We ran transition-state theory on rev-vdW-DF2//r2SCAN+rVV10 on the reaction Ru(EtCp)* + H2 → RuH* + EtCpH on Cu2O(100) with 5.6 bridging OH per nm² (a model of copper's native oxide), carrying the product of O-H* + Ru(EtCp)(dmpd) → O-Ru(EtCp)* + Hdmpd (1.43 nm² cell, gas at 10 Pa) (remark: not checked against measurements; the precursor's own reaction is doubtful) and found that its Arrhenius activation energy of desorption of the gaseous product (250 °C) is 2.54 eV and its log10 of the rate constant of desorption of the gaseous product in s⁻¹ (250 °C) is -4.6. When the reaction C2H5S* + H2O → EtSH + OH* at a full inhibitor layer of ethanethiol (bound by EtSH + OH* → C2H5S* + H2O; 3.3 per nm²) on amorphous HfO2 surface with an OH density of 6.7 nm⁻² (at a gas pressure of 10 Pa, in a 1.19 nm² simulation cell) is calculated with transition-state theory on HSE06-D3(BJ)//r2SCAN+rVV10 (remark: r2SCAN+rVV10 missed its lab check on layers' densities and losses; one patch of a glass that a learned potential made; the reference surface relaxed to a lower form), the Arrhenius activation energy of desorption of the gaseous product (250 °C) is 0.69 eV and the log10 of the rate constant of desorption of the gaseous product in s⁻¹ (250 °C) is 10.5. When the reaction N-H* + Hf(NEtMe)4 → N-Hf(NEtMe)3* + HNEtMe (Hf(NEtMe)4 = tetrakis(ethylmethylamido)hafnium) on amorphous Si3N4 with 4.3 F and 4.3 NH per nm² (1.16 nm² cell, gas at 10 Pa) is calculated with transition-state theory on optB88-vdW//r2SCAN+rVV10 (remark: not checked against measurements; its edge-sharing tetrahedra may be unusually reactive; one patch of a glass that a learned potential made; the slab has a lower form; with estimated vibrations), the Arrhenius activation energy of desorption of the gaseous product (250 °C) is 0.56 eV and the log10 of the rate constant of desorption of the gaseous product in s⁻¹ (250 °C) is 8.0. We ran transition-state theory on optB88-vdW//r2SCAN+rVV10 on the reaction C3H7O* + H2O → iPrOH + OH* at a full inhibitor layer of isopropanol (bound by iPrOH → C3H7O* + ½ H2; 3.8 per nm²) on clean (0001) facet of Ru (at a gas pressure of 10 Pa, in a 1.57 nm² simulation cell) (remark: r2SCAN+rVV10 missed its lab check on layers' densities and losses; a structure isn't fully relaxed) and found that its Arrhenius activation energy of desorption of the gaseous product (250 °C) is 0.70 eV and its log10 of the rate constant of desorption of the gaseous product in s⁻¹ (250 °C) is 11.1. When the reaction [C2H5S]* + Ru(EtCp)2 → EtCp* + [C2H5S]Ru(EtCp) (Ru(EtCp)2 = bis(ethylcyclopentadienyl)ruthenium) at a full inhibitor layer of diethyl sulfide (bound by Et2S → C2H5S* + C2H5*; 2.2 per nm²) on clean TiN(100) (at a gas pressure of 10 Pa, in a 1.78 nm² simulation cell) is calculated with transition-state theory on r2SCAN+rVV10 (remark: not checked against measurements; the separated products may be too high; with estimated vibrations), the Arrhenius activation energy of desorption of the gaseous product (250 °C) is 1.88 eV, the log10 of the prefactor of desorption of the gaseous product in s⁻¹ (250 °C) is 17.4 and the log10 of the rate constant of desorption of the gaseous product in s⁻¹ (250 °C) is -0.8. We ran transition-state theory on optB88-vdW//r2SCAN+rVV10 on the reaction Ru(tmm)(CO)3 → C7H5O3Ru* + H* (by C-H scission, and then H2O leaves to the gas; Ru(tmm)(CO)3 = tricarbonyl(trimethylenemethane)ruthenium) at a full inhibitor layer of 3-hexyne (bound by hexyne + H* → C6H11*; 2.8 per nm²) on model of the native oxide film on cobalt, wurtzite CoO(0001) with bridging OH at a surface density of 5.7 nm⁻² (at a gas pressure of 10 Pa, in a 1.40 nm² simulation cell) (remark: not checked against measurements; this method nearly closes the oxide's gap; with estimated vibrations) and found that its Arrhenius activation energy of desorption of the gaseous product (250 °C) is 1.02 eV and its log10 of the rate constant of desorption of the gaseous product in s⁻¹ (250 °C) is 6.9. When the reaction [C7H17NO2Si]H* + Ru(EtCp)2 → [C7H17NO2Si]Ru(EtCp)* + EtCpH (Ru(EtCp)2 = bis(ethylcyclopentadienyl)ruthenium) at a full inhibitor layer of (3-aminopropyl)triethoxysilane (bound by APTES + H* → SiC7H18NO2* + C2H6O; 1.4 per nm²) on amorphous SiO2 surface with an OH density of 4.1 nm⁻² (at a gas pressure of 10 Pa, in a 1.45 nm² simulation cell) is calculated with transition-state theory on ωB97M-V//r2SCAN+rVV10 (remark: not checked against measurements; one patch of a glass that a learned potential made; the separated products may be too high; the slab has a lower form; with estimated vibrations), the Arrhenius activation energy of desorption of the gaseous product (250 °C) is 0.82 eV and the log10 of the rate constant of desorption of the gaseous product in s⁻¹ (250 °C) is 12.6. We ran transition-state theory on optB88-vdW//r2SCAN+rVV10 on the reaction [C2H5O]* + HfCl4 → Cl* + [C2H5O]HfCl3 at a full inhibitor layer of ethanol (bound by EtOH + OH* → C2H5O* + H2O; 3.4 per nm²), less one molecule per cell, on amorphous MoO3 with an OH density of 4.1 nm⁻², as a model of native Mo oxide (at a gas pressure of 10 Pa, in a 1.46 nm² simulation cell) (remark: not checked against measurements; in the adsorbed product the ligand only bridges to the surface; one patch of a glass that a learned potential made; other bonds change too; with estimated vibrations) and found that its Arrhenius activation energy of desorption of the gaseous product (250 °C) is 1.82 eV and its log10 of the rate constant of desorption of the gaseous product in s⁻¹ (250 °C) is 2.1.